| Formula | Case | Theory | Remark | Result |
|---|---|---|---|---|
| amorphous multicomponent oxide with In, Ga and Zn cations in a mole ratio of 5:1:6 | melt-quench model no. 6, without defects | LAK ΔSCF on r2SCAN geometries | such values missed their lab check; a learned potential made the glass | Δ(ΔBE) vs. crystalline In2O3 (mean O 1s BE minus mean In 3d BE) -0.02 eV; avg. O 1s − Ga 2p BE separation shift (sample minus β-Ga2O3 crystal) -0.39 eV; Δ(ΔBE) vs. crystalline ZnO (mean O 1s BE minus mean Zn 2p BE) -0.38 eV |
| In-Ga-O in the amorphous phase (In:Ga at. ratio 2:1) | melt-quench model no. 7, without defects | HSE06 ΔSCF on r2SCAN geometries | such values missed their lab check; a learned potential made the glass | Δ(ΔBE) vs. crystalline In2O3 (mean O 1s BE minus mean In 3d BE) -0.02 eV; avg. O 1s − Ga 2p BE separation shift (sample minus β-Ga2O3 crystal) -0.49 eV |